{"formula": "bare Cu(111) vs. methylated amorphous SiO2 standing in for SiOCH, σ(Si-CH3) = 2.8 nm⁻², σ(OH) = 1.4 nm⁻²", "case": "initial uptake of pentakis(dimethylamido)tantalum after the inhibitor butanethiol (100 Pa; a full layer wherever it stays), at 10 Pa precursor", "xc": "transition-state theory on optB88-vdW//r²SCAN+rVV10 (no better than guessing on published processes)", "remark": "r2SCAN+rVV10 missed its lab check on sticking probabilities; first steps on ideal surfaces, not a film's selectivity; one patch of a glass that a learned potential made; the limits are for a further step that takes 1 s or no time; the slab may have a lower form; this approach missed its lab check on selectivity; uptake on Cu(111) is rough", "lower bound on log10 of the ratio of uptake rates, Cu(111) to SiOCH, at 150 °C": -39.8, "lower bound on log10 of the ratio of uptake rates, Cu(111) to SiOCH, at 250 °C": -35.8, "upper limit of the log10 uptake-rate ratio Cu(111)/SiOCH at 150 °C": -29.1, "upper limit of the log10 uptake-rate ratio Cu(111)/SiOCH at 250 °C": -24.6}